Calculated properties

SrLuIO$_6$ (space group P$\bar{3}$1c) was studied in r2SCAN, where its hole effective mass in the ab plane equals 4.1 m0 and its hole effective mass along the c axis equals 8.8 m0. Within r²SCAN+rVV10, C$_3$H$_9$Br$_2$N (space group P2$_1$/c) is found to have a hole effective mass at 23° from [101] of 4.1 m0, a hole mass along the b-axis of 11 m0 and a hole effective mass at 27° from [10$\bar{1}$] of 36 m0. CuNi$_2$Ge$_4$O$_{12}$ (space group P$\bar{1}$) was studied in r²SCAN+U, where its hole effective mass at 2° from [10$\bar{1}$] equals 9.7 m0, its hole effective mass at 29° from [101] equals 21 m0 and its hole effective mass at 11° from the normal to the ac plane equals 42 m0. Within r2SCAN, SrSc2S4 (space group Pnma) is found to have a hole eff. mass (a direction) of 0.39 m0, a hole effective mass along the c axis of 1.4 m0 and a hole mass along the b-axis of 2.4 m0. C$_{12}$H$_{22}$O$_6$Zn (space group P$\bar{1}$) was studied in r²SCAN+rVV10, where its hole effective mass at 21° from [1$\bar{1}$1] equals 7.6 m0, its hole effective mass at 17° from [10$\bar{1}$] equals 21 m0 and its hole effective mass at 9° from the b axis equals 44 m0. CsSrTaS4 (space group P21/m) was studied in r²SCAN+rVV10, where its hole mass along the b-axis equals 0.57 m0, its hole eff. mass (a direction) equals 4.0 m0 and its m$_h$* (⊥ ab plane) equals 20 m0. KAg$_3$Mn(CN)$_6$ (space group P312) was studied in r2SCAN, where its hole effective mass in the ab plane equals 8.3 m0. NiSbF$_5$ (space group P$\bar{1}$) was studied in r²SCAN+U, where its hole effective mass at 25° from [11$\bar{1}$] equals 1.9 m0, its hole effective mass at 10° from [1$\bar{1}$$\bar{1}$] equals 7.1 m0 and its hole effective mass at 24° from [1$\bar{1}$1] equals 30 m0.